DFT results

Task: estimate the r2SCAN+rVV10 result for C5H6N2O4 (space group C2/c).
Answer: shear modulus G 7.1 GPa, elastic modulus 18.4 GPa, lateral contraction ratio ν 0.30, ρ_calc 1.70 g/cm3, bulk modulus under hydrostatic loading 15.0 GPa and universal anisotropy factor A_U 3.0

Q: What does DFT (r2SCAN) give for YNi4Zn (space group Cmmm)?
A: The shear modulus G is 68.8 GPa, the elastic modulus is 179 GPa, the lateral contraction ratio ν is 0.30, the ρ_calc is 7.86 g/cm3, the bulk modulus under hydrostatic loading is 150 GPa and the universal anisotropy factor A_U is 0.26.

Task: estimate the r2SCAN+rVV10 result for AgPd2Te4 (space group P2/m).
Answer: shear modulus G 20.2 GPa, elastic modulus 54.8 GPa, lateral contraction ratio ν 0.36, ρ_calc 8.03 g/cm3, bulk modulus under hydrostatic loading 62.5 GPa and universal anisotropy factor A_U 0.70

Q: What does r2SCAN+rVV10 give for cubic perovskite CsCdBr3?
A: The shear modulus G is 15.6 GPa, the elastic modulus is 40.2 GPa, the lateral contraction ratio ν is 0.29, the ρ_calc is 4.86 g/cm3, the bulk modulus under hydrostatic loading is 32.0 GPa and the universal anisotropy factor A_U is 0.22.
Experimentally, CsCdBr3 (hexagonal, P63/mmc) has a shear modulus of 7.7 GPa (G66 component) and a density of 4.77 g/cm³.

Task: estimate the DFT (r2SCAN) result for Sr3Mg2Zn4 (space group C2/m).
Answer: shear modulus G 9.6 GPa, elastic modulus 26.1 GPa, lateral contraction ratio ν 0.36, ρ_calc 3.88 g/cm3, bulk modulus under hydrostatic loading 27.7 GPa and universal anisotropy factor A_U 5.2

Task: estimate the r2SCAN+U result for MgTi8O16 (space group P1).
Answer: shear modulus G 70.5 GPa, elastic modulus 183 GPa, lateral contraction ratio ν 0.30, ρ_calc 4.07 g/cm3, bulk modulus under hydrostatic loading 140 GPa and universal anisotropy factor A_U 0.78

Q: What does DFT (r2SCAN) give for ZnIn2Ga (space group R3m)?
A: The shear modulus G is 9.7 GPa, the elastic modulus is 27.1 GPa, the lateral contraction ratio ν is 0.40, the ρ_calc is 6.70 g/cm3, the bulk modulus under hydrostatic loading is 42.5 GPa and the universal anisotropy factor A_U is 0.21.

Q: What does r2SCAN+rVV10 give for La4P3 (space group I-43d)?
A: The shear modulus G is 37.3 GPa, the elastic modulus is 95.5 GPa, the lateral contraction ratio ν is 0.28, the ρ_calc is 5.94 g/cm3, the bulk modulus under hydrostatic loading is 72.9 GPa and the universal anisotropy factor A_U is 0.21.

Q: What does r2SCAN+rVV10 give for In4GeSe4 (space group Pa-3)?
A: The shear modulus G is 16.7 GPa, the elastic modulus is 42.9 GPa, the lateral contraction ratio ν is 0.28, the ρ_calc is 5.68 g/cm3, the bulk modulus under hydrostatic loading is 33.3 GPa and the universal anisotropy factor A_U is 0.78.

Q: What does DFT (r2SCAN) give for TaRh2Au (space group P4/mmm)?
A: The shear modulus G is 122 GPa, the elastic modulus is 316 GPa, the lateral contraction ratio ν is 0.30, the ρ_calc is 15.9 g/cm3, the bulk modulus under hydrostatic loading is 258 GPa and the universal anisotropy factor A_U is 0.39.

Q: What does DFT (r2SCAN) give for NbV6W (space group Amm2)?
A: The shear modulus G is 49.4 GPa, the elastic modulus is 136 GPa, the lateral contraction ratio ν is 0.37, the ρ_calc is 8.46 g/cm3, the bulk modulus under hydrostatic loading is 175 GPa and the universal anisotropy factor A_U is 0.72.

Task: estimate the DFT (r2SCAN) result for Rh2CuSi (space group Fm-3m).
Answer: shear modulus G 87.2 GPa, elastic modulus 234 GPa, lateral contraction ratio ν 0.34, ρ_calc 9.92 g/cm3, bulk modulus under hydrostatic loading 248 GPa and universal anisotropy factor A_U 0.08

Task: estimate the r2SCAN+rVV10 result for Y2MgSe4 (space group Fd-3m).
Answer: shear modulus G 20.7 GPa, elastic modulus 55.5 GPa, lateral contraction ratio ν 0.34, ρ_calc 4.42 g/cm3, bulk modulus under hydrostatic loading 58.1 GPa and universal anisotropy factor A_U 0.55

Q: What does DFT (r2SCAN) give for YAlS3 (space group R-3)?
A: The shear modulus G is 36.1 GPa, the elastic modulus is 95.3 GPa, the lateral contraction ratio ν is 0.32, the ρ_calc is 3.33 g/cm3, the bulk modulus under hydrostatic loading is 87.3 GPa and the universal anisotropy factor A_U is 0.98.

Q: What does DFT (r2SCAN) give for Fe2CoB2 (space group Immm)?
A: The shear modulus G is 124 GPa, the elastic modulus is 317 GPa, the lateral contraction ratio ν is 0.28, the ρ_calc is 7.36 g/cm3, the bulk modulus under hydrostatic loading is 241 GPa and the universal anisotropy factor A_U is 0.79.

Q: What does r2SCAN+U give for NiMnP2O7 (space group C2)?
A: The shear modulus G is 57.6 GPa, the elastic modulus is 152 GPa, the lateral contraction ratio ν is 0.32, the ρ_calc is 3.97 g/cm3, the bulk modulus under hydrostatic loading is 135 GPa and the universal anisotropy factor A_U is 0.96.

Q: What does DFT (r2SCAN) give for LaTi2Ni2 (space group I4/mmm)?
A: The shear modulus G is 34.0 GPa, the elastic modulus is 91.5 GPa, the lateral contraction ratio ν is 0.35, the ρ_calc is 6.41 g/cm3, the bulk modulus under hydrostatic loading is 97.7 GPa and the universal anisotropy factor A_U is 0.49.

Task: estimate the DFT (r2SCAN) result for Zr2CoPt (space group Pmc2_1).
Answer: shear modulus G 41.8 GPa, elastic modulus 115 GPa, lateral contraction ratio ν 0.37, ρ_calc 10.2 g/cm3, bulk modulus under hydrostatic loading 148 GPa and universal anisotropy factor A_U 0.82

Q: What does DFT (r2SCAN) give for La4AlSn3 (space group Pmm2)?
A: The shear modulus G is 31.4 GPa, the elastic modulus is 79.5 GPa, the lateral contraction ratio ν is 0.27, the ρ_calc is 6.15 g/cm3, the bulk modulus under hydrostatic loading is 57.2 GPa and the universal anisotropy factor A_U is 1.0.

Q: What does DFT (r2SCAN) give for CoMn2Te4 (space group C2/m)?
A: The shear modulus G is 25.6 GPa, the elastic modulus is 66.8 GPa, the lateral contraction ratio ν is 0.30, the ρ_calc is 6.83 g/cm3, the bulk modulus under hydrostatic loading is 56.9 GPa and the universal anisotropy factor A_U is 0.33.

Task: estimate the DFT (r2SCAN) result for Ca2FeRhSn4 (space group Amm2).
Answer: shear modulus G 33.1 GPa, elastic modulus 84.9 GPa, lateral contraction ratio ν 0.28, ρ_calc 6.59 g/cm3, bulk modulus under hydrostatic loading 63.1 GPa and universal anisotropy factor A_U 0.88

Task: estimate the DFT (r2SCAN) result for Sc2ZrRh4Zn (space group R-3m).
Answer: shear modulus G 61.5 GPa, elastic modulus 164 GPa, lateral contraction ratio ν 0.33, ρ_calc 8.56 g/cm3, bulk modulus under hydrostatic loading 165 GPa and universal anisotropy factor A_U 0.02

Task: estimate the r2SCAN+rVV10 result for HgC4N2H4Br2 (space group C2/m).
Answer: shear modulus G 6.6 GPa, elastic modulus 17.8 GPa, lateral contraction ratio ν 0.34, ρ_calc 4.00 g/cm3, bulk modulus under hydrostatic loading 18.0 GPa and universal anisotropy factor A_U 3.8

Task: estimate the r2SCAN+rVV10 result for NbBrCl3 (space group C2/m).
Answer: shear modulus G 9.5 GPa, elastic modulus 24.3 GPa, lateral contraction ratio ν 0.28, ρ_calc 3.61 g/cm3, bulk modulus under hydrostatic loading 15.8 GPa and universal anisotropy factor A_U 4.3

Q: What does DFT (r2SCAN) give for SrWN3 (space group C2/m)?
A: The shear modulus G is 51.1 GPa, the elastic modulus is 131 GPa, the lateral contraction ratio ν is 0.29, the ρ_calc is 6.86 g/cm3, the bulk modulus under hydrostatic loading is 94.7 GPa and the universal anisotropy factor A_U is 1.1.

Task: estimate the DFT (r2SCAN) result for Hf3RhC (space group Cmcm).
Answer: shear modulus G 66.5 GPa, elastic modulus 177 GPa, lateral contraction ratio ν 0.33, ρ_calc 12.9 g/cm3, bulk modulus under hydrostatic loading 174 GPa and universal anisotropy factor A_U 0.61

Q: What does r2SCAN+rVV10 give for La4ZrP5 (space group I4)?
A: The shear modulus G is 51.7 GPa, the elastic modulus is 128 GPa, the lateral contraction ratio ν is 0.24, the ρ_calc is 5.23 g/cm3, the bulk modulus under hydrostatic loading is 81.6 GPa and the universal anisotropy factor A_U is 0.70.

Task: estimate the DFT (r2SCAN) result for L12 ScGa3 (space group Pm-3m).
Answer: shear modulus G 40.0 GPa, elastic modulus 103 GPa, lateral contraction ratio ν 0.29, ρ_calc 6.25 g/cm3, bulk modulus under hydrostatic loading 83.1 GPa and universal anisotropy factor A_U 0.09

Q: What does DFT (r2SCAN) give for SrAg4In8 (space group I4/mmm)?
A: The shear modulus G is 18.0 GPa, the elastic modulus is 48.8 GPa, the lateral contraction ratio ν is 0.36, the ρ_calc is 7.97 g/cm3, the bulk modulus under hydrostatic loading is 57.6 GPa and the universal anisotropy factor A_U is 0.07.

Task: estimate the DFT (r2SCAN) result for Sr2ZnIrO6 (space group I4/m).
Answer: shear modulus G 40.8 GPa, elastic modulus 112 GPa, lateral contraction ratio ν 0.38, ρ_calc 7.11 g/cm3, bulk modulus under hydrostatic loading 150 GPa and universal anisotropy factor A_U 0.79

Task: estimate the DFT (r2SCAN) result for RhAuSn4 (space group P4/mmm).
Answer: shear modulus G 23.9 GPa, elastic modulus 65.9 GPa, lateral contraction ratio ν 0.38, ρ_calc 9.30 g/cm3, bulk modulus under hydrostatic loading 91.9 GPa and universal anisotropy factor A_U 0.04

Q: What does r2SCAN+U give for Sr3Fe2HfO9 (space group P-3m1)?
A: The shear modulus G is 96.6 GPa, the elastic modulus is 242 GPa, the lateral contraction ratio ν is 0.25, the ρ_calc is 6.32 g/cm3, the bulk modulus under hydrostatic loading is 163 GPa and the universal anisotropy factor A_U is 0.01.